DFT results

Mg3SeTe2 (space group P3m1) / DFT (r2SCAN) / formation energy -1.17 eV per atom